Calculated properties

With DFT (PBEsol), we obtain for NbRu (R-3m) a calculated band gap of 0.00 eV.